Ru (P63/mmc), Co on Ru's site by optB86b-vdW on r2SCAN geometries → Co magnetic moment 0.0 μ_B
hexagonal V2AlC (P6_3/mmc, No. 194), substitutional Co on the vanadium site by RPBE on r2SCAN geometries → Co magnetic moment 0.0 μ_B
cubic Mo (Im-3m, No. 229), cobalt impurity atom on the (110) facet, unreconstructed vicinal (5 4 -1) surface, steps along [1-11], terrace width 11.5 Å, one Co per 8.1 Å of step length, Co substituting for a surface-layer Mo atom in the middle of the terrace by GGA-PBEsol → Co magnetic moment 0.9 μ_B
cubic Nb (Im-3m, No. 229), Nb-site Co at the energy barrier top for 1/2[1-11] shear on (110) by r²SCAN → magnetic moment of Co at the site nearest the fault plane 1.37 μ_B, magnetic moment of Co far from the fault 1.44 μ_B